DD-PBE0 on HSE06 geometries run on InP, Au incorporated on the In sublattice, charge +1, spin 3/2, about Td symmetry, nucleus: P with 4 In at 2.56 Å, 10.54 Å from the atom with the most spin, mean of 12 alike (remark: the ground state is unsure; the isotropic part lacks core polarization) finished: isotropic hfcc a(³¹P) = 2.13 MHz, b(³¹P) (A∥ = a + 2b) = 0.93 MHz